First-principles data

Task: estimate the HSE06-D3(BJ)//r²SCAN+rVV10 result for the reaction O-H* + HfCp(OMe)3 → O-Hf(OMe)3* + CpH (HfCp(OMe)3 = (cyclopentadienyl)trimethoxohafnium) on amorphous TiO2 surface bearing 4.1 OH groups per nm² (1.46 nm² periodic slab model) (remark: r2SCAN+rVV10 missed its lab check on barriers; a higher saddle may lie on the way; one patch of a glass that a learned potential made).
Answer: energy barrier with respect to the adsorbed state 1.05 eV and apparent activation energy relative to the separated reactants -1.19 eV

Task: estimate the optB88-vdW//rev-vdW-DF2 result for IrH(PF3)2* → IrH(PF3)* + PF3* on Ir(111) (remark: this method puts whole depositions too far uphill).
Answer: reaction energy E_rxn, non-interacting separate adsorbates -0.07 eV